Computed values

formula, symmetry, case, functional, bulk modulus K [GPa], measured
InAl2P2As, Imm2, -, GFN1-xTB (tight binding), 67, -
LiMgSb, P4/nmm, -, PET-OMat-S (machine-learned potential), 41, -
ordered Sn0.5Ge0.25Si0.25O2, P1, -, rigid-ion Morse (force field), 211, -
hcp Al, P63/mmc, started as hcp, revPBE+D3(BJ), 91, Al (Fm-3m): bulk modulus = 72 GPa (298 K)
ScInAlN3, P3m1, -, PET-OMAD-S (machine-learned potential), 210, -
Ta2W3N5, Cm, -, MACE-MPA-0 (machine-learned potential), 381, -
Mg2AgCd, Fm-3m, -, GGA-PBEsol, 63, -
cubic perovskite BaZrO3, -, under an applied pressure of 4 GPa, GGA-PBEsol, 181, -
LaEuRu4Al6, P6/mmm, -, MACE-MPA-0 (machine-learned potential), 111, -
HfTa2N3, P-3m1, -, PET-OMat-S (machine-learned potential), 288, -
In5GaSe5S, P3m1, -, SevenNet-l3i5+D3(BJ) (machine-learned potential), 30, -
ZrO2, Pbca, -, GGA-PBEsol, 178, "bulk modulus = 220 GPa (orthorhombic-I, powder, isothermal, high-pressure phase, extrapolated to zero pressure, K' assumed 5, diamond anvil cell XRD)"
Hf4NbC5, R-3m, -, SevenNet-0 (machine-learned potential), 262, -
HfNb2WN4, Pmm2, -, PET-MAD-S 1.6 (machine-learned potential), 258, -
L12 PtNi3, -, -, GGA-PBE, 207, -
Zn3Bi2S2Cl8, C2/m, -, PET-OMAD-S+D3(BJ) (machine-learned potential), 39, -